Calculated properties

When ordered Ge0.75Si0.25 (space group No. 115) is calculated with DFT-PBEsol, the E_form is 0.01 eV atom⁻¹.